Calculated properties

RPBE//r2SCAN+rVV10 run on clean (001)-oriented slab of monoclinic ZrO2, etch step NF3(g) → F (on 2 Zr) + NF2 (near the surface, with no covalent bond to it) (NF3 breaking its N-F bond), 1.07 nm² cell (remark: not checked against measurements; the surface is metastable, as it has a lower form) finished: activation barrier relative to the adsorbed state = 0.20 eV, transition-state energy vs. reactants at infinite separation = 0.43 eV, reverse activation energy = 0.57 eV, max_(i<j) (Ej − Ei) along the reaction path = 0.43 eV
r2SCAN run on Lu-doped β-Ga2O3 (C2/m, 4.17% of Ga sites substituted, 1.6×10²¹ cm⁻³), periodic array of neutral dopants, site beside 6 O, at the undoped r2SCAN lattice, site symmetry m, no spin-orbit coupling (remark: not checked against measurements) finished: electron–dopant scattering potential (rms matrix element × cell volume) for states 0.67 Å⁻¹ apart and 1.21 eV from the band edge = 41 eV Å³
PBEsol on HSE06 geometries run on alpha-Al2O3 (R-3c), C on Al's site next to Ga on Al's site, charge +3, spin 1, about C1 symmetry, nucleus: O with 4 Al at 1.87 to 2.07 Å, 2.44 Å from the atom with the most spin finished: ¹⁷O isotropic hyperfine coupling constant = -7.06 MHz, ¹⁷O dipolar hyperfine coupling T (A∥ = a_iso + 2T) = -15.9 MHz, N↑ − N↓ in the atom's Voronoi cell = 0.196 electrons
rev-vdW-DF2 run on Cu(dmap)2 adsorbed on Al/Cu-terminated η2-CuAl(001) (axes b < c < a), dmap: 1-dimethylamino-2-propoxide (remark: this method missed its lab check on binding energies) finished: harmonic ΔG_ads at 200 °C, 10 Pa = -3.41 eV, harmonic ΔG_ads at 300 °C, 10 Pa = -3.10 eV, harmonic ΔG_ads at 400 °C, 10 Pa = -2.78 eV
HSE06 ΔSCF on r2SCAN+rVV10 geometries run on amorphous InGaZnO4 with 6.9 OH per nm², Cl atom (in Cl2Zr; bonded to Zr, and to Ga of the surface) of the adsorbed product of the step O-H* + O-ZrCl3* → (O)2ZrCl2* + HCl (earlier: ZrCl4 binds at O-H and loses Cl as HCl), coverage 0.86 per nm² (remark: not checked against measurements; one small patch, and a learned potential made the glass; the surface is metastable, as it has a lower form; the product may have lower forms) finished: ΔBE(Cl 2p3/2) vs. Cl bonded to Zr in ZrCl4(g) = -2.64 eV
HSE06 run on 2H-AlN, Ti-Si pair (Ti(Al)–Si(Al)), charge +1, spin 1/2, about C1 symmetry, nucleus: Al with 4 N at 1.88 to 1.89 Å, 3.14 Å from the atom with the most spin (remark: the isotropic part lacks core polarization) finished: aluminum-27 A-tensor principal value closest to zero = 8.52 MHz, principal ²⁷Al hyperfine coupling of second-largest magnitude = 8.91 MHz, largest-magnitude principal value of the ²⁷Al hyperfine tensor = 11.3 MHz
HSE06 on r2SCAN geometries run on amorphous InGaO_x (In/Ga = 1/1), O atom (bonded to 1 In and 2 Ga at 1.81 to 2.12 Å), defect-free, quenched sample 7 (remark: such values missed their lab check; a learned potential made the glass) finished: ¹⁷O C_Q = 5.60 MHz
DD-PBE0 on HSE06 geometries run on ordered Hf0.5Zr0.5O2 (Pc), Sc-N pair (Sc(Hf)–N(O)), polar orthorhombic phase, Hf and Zr in alternate (001) planes, charge +1, spin 1/2, on the O site with 2 Hf and 1 Zr at a mean 2.11 Å, about C1 symmetry, nucleus: O with 1 N at 1.39 Å, 1 Hf at 2.20 Å, 1 Sc at 2.27 Å and 1 Zr at 2.44 Å, 1.39 Å from the atom with the most spin finished: ¹⁷O isotropic hyperfine coupling constant = -10.9 MHz, ¹⁷O dipolar hyperfine coupling T (A∥ = a_iso + 2T) = -23.6 MHz, CQ(¹⁷O) = -11.1 MHz, N↑ − N↓ in the atom's Voronoi cell = 0.130 electrons
TASK run on carbon interstitial (C_i) in the vicinity of the SiO2–4H-SiC(1-100) interface, 1.2 Å into the amorphous SiO2 from interface 2, bonded to 1 C + 3 Si at charge +2, bonded to 4 Si at charge -2 (remark: one site in one model; shallow levels aren't counted; includes a wider rearrangement of the stack; the defect moves or rebonds away from this site) finished: most stable defect charge state at the valence-band edge of 4H-SiC = 1 e, defect charge state with the Fermi level at the conduction band edge of 4H-SiC = -2 e
PBEsol on r2SCAN+rVV10 geometries run on a shorted capacitor of polar (Pca21) HfO2 (001) between Mo(110) electrodes, 8 cation planes thick, bcc Mo strained to fit the film, abrupt single-domain model, polarization counted from cubic fluorite, with 1 O added for each outermost cation at its top interface, at the bottom electrode (remark: the same calculation in r2SCAN+rVV10 missed its lab check; includes any change in the interface's bonding) finished: change in electron Schottky barrier height on polarization reversal (P away from minus toward the electrode) = -0.43 eV
r2SCAN run on amorphous GaZnO_x (Ga/Zn = 1/2), Ga atom (bonded to 4 O; 3.80 Å from the defect) at an O vacancy holding two H (charge 0; as two H on metals; the missing O was bonded to 1 Ga and 3 Zn; nearest metals Zn at 2.0 Å, Ga at 2.2 Å, Zn at 2.3 Å, Zn at 2.3 Å and Ga at 3.3 Å) (remark: such values missed their lab check; a learned potential made the glass) finished: C_Q (e²qQ/h) of ⁷¹Ga = -15.0 MHz, quadrupole asymmetry parameter η = 0.55
harmonic transition-state theory on optB88-vdW//rev-vdW-DF2 run on MoI4* + SiI3* → MoI3* + SiI4* on Si-terminated h-MoSi2(10-11) (remark: the same calculation in rev-vdW-DF2 missed its lab check on barriers; the surface itself rearranges; an adsorbate has partly split) finished: log10 of the forward rate constant in s⁻¹ at 200 °C, per site at unit coverages = -3.9, log10 of the forward rate constant in s⁻¹ at 300 °C, per site at unit coverages = -1.0, log10 of the forward rate constant in s⁻¹ at 400 °C, per site at unit coverages = 1.1
HSE06 run on Ga-site vacancy close to the SiO2/GaN(1-100) interface, 6.3 Å into the GaN from interface 1, at a site bonded to 4 N (remark: one site in one model; the defect moves or rebonds away from this site) finished: net magnetic moment (spin only) in charge state +3 = 0.00 μ_B, shortest distance between N atoms on opposite sides of the vacancy, charge state +3 = 1.27 Å
harmonic transition-state theory on r2SCAN+rVV10//rev-vdW-DF2 run on elementary step SiH2Cl2* → SiHCl2* + H* on tetragonal WSi2(112) (Si termination) with CH3 pre-adsorbed at 4.8 per nm², 1.24 nm² cell (remark: the same calculation in rev-vdW-DF2 missed its lab check on clean surfaces' barriers; the surface itself rearranges; the saddle is mainly another motion than the bond's breaking) finished: log₁₀ of the forward rate constant kf (s⁻¹) at 200 °C = 0.7, log₁₀ of the forward rate constant kf (s⁻¹) at 300 °C = 2.6, log₁₀ of the forward rate constant kf (s⁻¹) at 400 °C = 3.9, log10 γ (reaction probability per gas-phase collision with the surface, no blocking by the layer, 300 °C) = -11.1
HSE06 run on cubic BN (F-43m), vacancy-C pair (V(N)–C(N)), charge +1, spin 1/2, about Cs symmetry, nucleus: B with 1 C at 1.49 Å and 2 N at 1.50 Å, 2.94 Å from the atom with the most spin (remark: in a test radical the isotropic part was over 25% off the all-electron value) finished: isotropic hyperfine parameter a for ¹¹B = 4.65 MHz, ¹¹B anisotropic hyperfine constant b (A∥ = a + 2b) = 4.84 MHz
HSE06 on r2SCAN geometries run on amorphous InGaO_x (In/Ga = 2/1), O atom (bonded to 2 In and 1 Ga; 2.71 Å from the defect) at interstitial H (charge -1; as H on metal; nearest metals In at 1.8 Å, In at 2.0 Å, Ga at 2.4 Å, Ga at 3.3 Å and Ga at 3.6 Å) (remark: such values missed their lab check; a learned potential made the glass; usually not the lowest form at this charge) finished: ¹⁷O C_Q = 5.22 MHz
harmonic transition-state theory on rev-vdW-DF2 run on the reaction CH2NH2* → CH2NH* + H* on Al/Ru-terminated RuAl(110) (remark: this method missed its lab check on barriers) finished: log₁₀ of the forward rate constant kf (s⁻¹) at 200 °C = 5.0, log₁₀ of the forward rate constant kf (s⁻¹) at 300 °C = 6.5, log₁₀ of the forward rate constant kf (s⁻¹) at 400 °C = 7.6, log10 kb (s⁻¹ per site, unit coverages) at 300 °C = 1.3
r2SCAN+rVV10 run on SiH3(NiPr2) on clean Ti(0001), coverage 0.84 per nm², intact (remark: the slab's magnetism is unchecked; the slab's magnetism is probably much exaggerated; at best metastable, as a reacted form is lower in r2SCAN+rVV10) finished: nearest nonbonded approach of adsorbate H to surface Ti = 2.67 Å, largest adsorption-induced change in Si-H bond length = -0.011 Å, largest adsorption-induced change in C-H bond length = 0.010 Å
PBEsol on r2SCAN+rVV10 geometries run on tetragonal P4mm PbZr0.5Ti0.5O3(001) slab between two TiN(001) contacts held at the same potential, 17 cation planes thick, ending in (Zr,Ti)O2, ordered alloy, rock-salt TiN strained to fit the film, abrupt single-domain model (remark: the same calculation in HSE06 missed its lab check; the electrode is strained by up to 5.5%; carriers spilled into the film in r2SCAN+rVV10, so barriers and fields reflect a pinned band edge, not the interface) finished: φBn at the interface where P points from the electrode into the film = 0.19 eV, electron injection barrier at the electrode to which the polarization points = -0.33 eV, hole Schottky barrier height with polarization pointing away from the interface = 2.20 eV, hole SBH at the interface on the head side of the polarization vector = 2.72 eV
r2SCAN run on hexagonal Ru (P63/mmc), W_Ru + C_i defect complex, 96-site supercell finished: d(W–C) in the lowest-energy structure found = 2.07 Å
r2SCAN+rVV10 on rev-vdW-DF2 geometries run on clean copper (110) surface, ordered monolayer of the phosphonic acid C8H19O3P (R-PO(OH)2 → RPO3H* + ½ H2, R = octyl), 3.72 molecules per nm², 1 per cell (remark: this kind of calculation missed its lab check; such changes were mostly too negative; a thicker slab binds a little more weakly) finished: work function shift relative to the uncoated surface = -0.64 eV
RPBE//rev-vdW-DF2 run on Ni(CH2CHCH2)2(ad) → Ni(CH2CHCH2)(CH2CHCH)(ad) + H(ad) on Ni-terminated δ-Ni2Si(100) (axis lengths b < a < c) with Ni precoverage 22.9 nm⁻², 1.05 nm² cell (remark: the program warned about an electronic state) finished: transition-state energy referenced to the vapour-phase reactant = -1.12 eV, change in transition-state energy from the clean surface, with both energies relative to the gas = -0.57 eV
RPBE//rev-vdW-DF2 run on splitting of surface-bound SiH2I2 into surface-bound SiHI2 and H on the Co/Si-terminated (100) face of CoSi already carrying 13.7 adsorbed silicon atoms per square nanometer, 1.17 nm² cell (remark: it binds differently on the clean surface; the clean surface's value is doubtful) finished: change in transition-state energy from the clean surface, with both energies relative to the gas = 1.32 eV
HSE06-D3(BJ)//r2SCAN+rVV10 with a ωB97M-V cluster correction run on Ge(110) surface with each topmost Ge atom bonded to one H atom, etch step (*Ge)(*GeH)2Ge• + Cl2(g) → (*Ge)(*GeH)2GeCl + Cl(g) (the dangling bond taking Cl from Cl2), 1.36 nm² cell (remark: not checked against measurements; without the halogen atom's spin-orbit coupling) finished: ΔE_ads prior to reaction (< 0 when bound) = -0.23 eV